PBE0-D3(BJ) on r2SCAN+rVV10 geometries gives the reaction Si-C + H2S → Si-SH + H-C of one molecule with one Si-C bond in a-SiCN:H with 39 at.% H (modeled as Si36N22C28H54) (at one 1.89 Å bond picked for a low transition state and for a low product, with the attacked Si bonded to 1 H, 1 N and 2 C, and the leaving C to 1 H and 3 Si at angles of 90°, 110° and 146° to the bond) (remark: not checked against measurements; the glass is a bond-switching model) an energy of the pre-reaction complex relative to the gas-phase molecule and the bare glass of -0.52 eV.
r2SCAN on r2SCAN+rVV10 geometries gives the reaction B-C + H2O → B-OH + H-C of one molecule with one B-C bond in Si28B24N54C8H10 model of amorphous SiBCN with 8 at.% hydrogen (for a representative 1.6 Å bond between the B under attack (bound to 2 N, 1 C) and the leaving-group C (bound to 4 B, at 108°, 118° and 119° to the bond)) (remark: not checked against measurements; the glass is a bond-switching model; this glass's gap and easiest reactions may be those of defects) an energy of the pre-reaction complex relative to the gas-phase molecule and the bare glass of -0.33 eV.